Simulation summary

- F₆ITl [R3̄m, #166]: DFT-r2SCAN ε_elec from r2SCAN 2.76
- RbPF₆ (rubidium hexafluorophosphate) [R3̄, #148]: DFT-r2SCAN ε_elec from r2SCAN 1.93
- As₂Cs₂GaK [Ibam, #72]: DFT-r2SCAN ε_elec from r2SCAN 6.48
- HNTh [F4̄3m, #216]: DFT-r2SCAN ε_elec from r2SCAN 7.10
- double perovskite Ba₂LuNbO₆: DFT-r2SCAN ε_elec from r2SCAN 4.53
- AuBrF [Ibam, #72]: DFT-r2SCAN ε_elec from r2SCAN 6.63
- B₂F₇Tl [P3₁, #144]: DFT-r2SCAN ε_elec from r2SCAN 2.07
- KLiTe [P6₃/mmc, #194]: DFT-r2SCAN ε_elec from r2SCAN 4.01
- BrF₂Tl₃ [Cmcm, #63]: DFT-r2SCAN ε_elec from r2SCAN 3.87
- As₂BaK₂Sr [Pmc2₁, #26]: DFT-r2SCAN ε_elec from r2SCAN 5.98
- Al₄Ga₂O₉ [C2/m, #12]: DFT-r2SCAN ε_elec from r2SCAN 3.22
- NaH2BCO5 [P-1]: DFT-r2SCAN ε_elec from r2SCAN 2.29